* monoclinic TlTi5S8 [C2/m, No. 12], +2.4% biaxial strain in the (001) plane, other dimensions held: GFN1-xTB (tight binding) electronic density of states near the Fermi level (within about 0.4 eV) 2.335 states/eV per atom, strain energy per atom 8.569 meV/atom, mean in-plane stress (negative in compression) 2.649 GPa
* TiTa2V5C4 [P3m1], -3% biaxial strain in the (0001) plane: PBEsol electronic density of states near the Fermi level (within about 0.4 eV) 0.586 states/eV per atom, strain energy per atom 36.38 meV/atom, mean in-plane stress (negative in compression) -17.61 GPa
* hexagonal HfNb5N6 [P-6m2, No. 187], on the lattice of HfZr5N6: PBEsol electronic density of states near the Fermi level (within about 0.4 eV) 0.355 states/eV per atom
* orthorhombic Hf2ZrNbO8 [Amm2, No. 38]: revTPSS (remark: doubtful) electronic density of states near the Fermi level (within about 0.4 eV) 0.304 states/eV per atom
* cubic Au5Zn8 [I-43m, No. 217], on the lattice of Cu5Zn8: RPBE (remark: doubtful) electronic density of states near the Fermi level (within about 0.4 eV) 0.152 states/eV per atom
* In5AlBi6 [P-4m2]: PBEsol (remark: doubtful) electronic density of states near the Fermi level (within about 0.4 eV) 0.250 states/eV per atom
* monoclinic Th2P2SeS [P2_1/m, No. 11], at 4 GPa: optB86b-vdW electronic density of states near the Fermi level (within about 0.4 eV) 0.273 states/eV per atom
* orthorhombic InCuS [Pma2, No. 28]: rVV10 electronic density of states near the Fermi level (within about 0.4 eV) 0.205 states/eV per atom
* Zr3AlC2 [P63/mmc], on the lattice of Ti3AlC2: PBE electronic density of states near the Fermi level (within about 0.4 eV) 0.425 states/eV per atom
* rhombohedral HfNbCN [R3m, No. 160]: r2SCAN electronic density of states near the Fermi level (within about 0.4 eV) 0.319 states/eV per atom
* monoclinic Ge3Si2C [Cm, No. 8], +1.5% shear strain between [001] and [010]: AM05 (remark: doubtful: the cell's symmetry or starting geometry may have kept it from a lower structure) electronic density of states near the Fermi level (within about 0.4 eV) 0.103 states/eV per atom
* orthorhombic manganese telluride [Cmcm, No. 63]: WC electronic density of states near the Fermi level (within about 0.4 eV) 0.656 states/eV per atom, highest spin magnetic moment among all atomic sites 3.535 μ_B [lab value: MnTe (NiAs type, P63/mmc): ordered moment 5 μB (for Mn)]